alpha-Al2O3, Ge–C defect pair (Ge_Al–C_Al), charge -1, spin 1/2, about C3 symmetry, nucleus: O with 4 Al at 1.84 to 1.98 Å, 4.13 Å from the atom with the most spin, mean of 3 alike by DD-PBE0 on HSE06 geometries (remark: this charge is never the stable one) → ¹⁷O Fermi contact term -4.12 MHz, ¹⁷O anisotropic HFCC A_aniso (A∥ = A_iso + 2A_aniso) -0.67 MHz, ¹⁷O quadrupolar coupling constant CQ 2.31 MHz, Voronoi spin population of the atom 0.004 electrons
monoclinic HfO2 in P21/c, Ba on Hf's site next to interstitial Cu, charge +1, spin 1, about C1 symmetry, nucleus: O with 1 Cu at 1.93 Å and 3 Hf at 2.12 to 2.19 Å, 1.93 Å from the atom with the most spin by DD-PBE0 on HSE06 geometries → ¹⁷O Fermi contact term -17.1 MHz, ¹⁷O anisotropic HFCC A_aniso (A∥ = A_iso + 2A_aniso) -9.12 MHz, ¹⁷O quadrupolar coupling constant CQ -3.18 MHz, Voronoi spin population of the atom 0.100 electrons
baddeleyite (ZrO2), Ag incorporated on the Zr sublattice (Ag_Zr), charge +2, spin 1/2, about C1 symmetry, nucleus: O with 3 Zr at 2.07 to 2.13 Å, 2.67 Å from the atom with the most spin by r2SCAN on HSE06 geometries (remark: a lower, rearranged state exists; in a test radical the isotropic part was over 25% off the all-electron value) → ¹⁷O Fermi contact term -12.6 MHz, ¹⁷O anisotropic HFCC A_aniso (A∥ = A_iso + 2A_aniso) -13.9 MHz
HfZrO4 in Pc, #7, W incorporated on the Hf sublattice (W_Hf), polar orthorhombic phase, Hf and Zr in alternate (001) planes, charge +1, spin 1/2, about C1 symmetry, nucleus: O with 1 W at 2.00 Å, 2 Zr at 2.16 to 2.27 Å and 1 Hf at 2.37 Å, 2.0 Å from the atom with the most spin by r2SCAN on HSE06 geometries (remark: in a test radical the isotropic part was over 25% off the all-electron value) → ¹⁷O Fermi contact term -0.95 MHz, ¹⁷O anisotropic HFCC A_aniso (A∥ = A_iso + 2A_aniso) -3.86 MHz